Calculated properties

| compound | symmetry | method | colour parameter L* | CIELAB red-green coordinate a* | CIE 1976 b* coordinate | chroma C* |
|---|---|---|---|---|---|---|
| Mg8AgZn2 | C2/m | DFT-r2SCAN | 93 | 0.00 | -1 | 1 |
| Pd<sub>2</sub>Pt<sub>5</sub>Al | Pbam, no. 55 | DFT-r2SCAN | 87 | 0.00 | 4 | 4 |
| AgGa<sub>3</sub> | Pm-3m, no. 221 | DFT-r2SCAN | 94 | -1 | -1 | 2 |
| Ba<sub>2</sub>TiSeS<sub>3</sub> | Immm, no. 71 | r2SCAN+rVV10 | 70 | -3 | 12 | 12 |
| Sc<sub>6</sub>MnIn<sub>2</sub> | P-62m, no. 189 | DFT-r2SCAN | 71 | 3 | -2 | 3 |
| Ni₆ZnB₃ | Cmc2₁ | DFT-r2SCAN | 77 | 1 | 10 | 10 |
| Sc<sub>4</sub>PdGe<sub>3</sub> | Pmm2, no. 25 | DFT-r2SCAN | 74 | 2 | 5 | 5 |
| LaAu<sub>3</sub> | Fm-3m, no. 225 | DFT-r2SCAN | 87 | -3 | 18 | 18 |
| Ni<sub>7</sub>InP<sub>2</sub> | I4/mmm, no. 139 | DFT-r2SCAN | 80 | 1 | 3 | 4 |
| Fr<sub>2</sub>NaHgF<sub>6</sub> | Fm-3m, no. 225 | DFT-r2SCAN | 43 | -14 | -17 | 22 |
| Hf2Co2In | Immm | DFT-r2SCAN | 77 | 1 | 1 | 2 |
| DyAl | Pbcm, no. 57 | DFT-r2SCAN | 79 | 0.00 | 4 | 5 |